Simulation summary

With RPBE//rev-vdW-DF2, we obtain for the reaction C2H4* → 2 CH2* on Al-terminated NiAl(100) an activation barrier from the adsorbed reactant of 1.70 eV and an energy of the transition state relative to the gas-phase reactant of 0.45 eV. With rev-vdW-DF2, we obtain for *PF$_3$ → *PF$_2$ + *F on Mo$_5$Si$_3$(110) (Si-terminated) (remark: this method missed its lab check) an activation barrier from the adsorbed reactant of 0.84 eV and an energy of the transition state relative to the gas-phase reactant of -0.39 eV. Calculations on the reaction Al(iPr-amd)(CH3)2* → Al(CH3)2* + iPr-amd* on Co(0001) (iPr-amd: N,N'-diisopropylacetamidinate) with RPBE//rev-vdW-DF2 (remark: the barrier may be far too high, as the path may not begin at the reactant's lowest pose; only an estimate, as no saddle converged; the reactant is unbound in this method, so this means little) yield an activation barrier from the adsorbed reactant of 2.88 eV. Calculations on HCOOH* decomposition to HCOO* + H* over Ir(211) in the presence of coadsorbed ethylcyclopentadienyl (EtCp) at 1.6 nm⁻² (cell cross-section 1.82 nm^2) with RPBE//rev-vdW-DF2 yield an activation barrier from the adsorbed reactant of 0.07 eV and a reverse activation barrier from the separately adsorbed products of 1.25 eV. With rev-vdW-DF2, we obtain for loss of the acetylacetonate ligand from Al(acac)(CH$_3$)* giving Al(CH$_3$)* + acac* on Ru(10$\bar{1}$1) (acac: acetylacetonate) (remark: this method missed its lab check; the barrier may be too low, as DFT didn't follow the whole path) an activation barrier from the adsorbed reactant of 1.09 eV. Calculations on the decomposition of SiCl$_3$I* into SiCl$_2$I* and Cl* over the Mo/Si-terminated (110) facet of MoSi$_2$ in its tetragonal phase with RPBE//rev-vdW-DF2 (remark: the barrier may be too low, as DFT didn't follow the whole path) yield an activation barrier from the adsorbed reactant of 0.31 eV and an energy of the transition state relative to the gas-phase reactant of -0.45 eV. Calculations on the reaction Mo(CH2CHCH2)Cp(CO)2* → Mo(CH2CCH2)Cp(CO)2* + H* on Mo(321) precovered with 10.8 NH per nm² (cell cross-section 1.67 nm^2) with optB88-vdW//rev-vdW-DF2 (remark: the same calculation in rev-vdW-DF2 missed its lab check on clean surfaces' barriers; an adsorbed state may be short-lived; it may split as it lands) yield an activation barrier from the adsorbed reactant of 1.17 eV. Calculations on the AlClI$_2$* → AlI$_2$* + Cl* step on Al-terminated D0₂₃-ZrAl$_3$(110) with rev-vdW-DF2 (remark: this method missed its lab check) yield an activation barrier from the adsorbed reactant of 0.10 eV and an energy of the transition state relative to the gas-phase reactant of -2.43 eV.